Computed values

| crystal | system | theory | remark | trap depth E$_c$ − E$_t$ (-2/0) [eV] | trap level E$_t$ − E$_v$ (-2/0) [eV] |
|---|---|---|---|---|---|
| interstitial O in a-InGaZnO$_4$ cooled at a rate of 270 K ps⁻¹ | peroxide site, bond lengths at q = 0: O(1)–Ga 1.95 Å, O(1)–Zn 2.02 Å, O(2)–Zn 1.95 Å, O(2)–In 2.15 Å | HISS | a learned potential made the glass; not checked against measurements, and a related check on crystals missed; one site in one model | 1.39 | 2.04 |